Simulation summary

- Al3N6Sc2Y (C2, #5), neutral H_i, 36 atoms per supercell, pure elements as reference: GGA-PBE (remark: doubtful: it includes the strain energy of another functional's geometry) formation energy 1.64 eV